Simulation summary

Task: estimate the PBEsol result for NbTe (space group P6₃/mmc).
Answer: electronic DOS in a window of about ±0.4 eV centered on the Fermi energy 0.720 states/eV per atom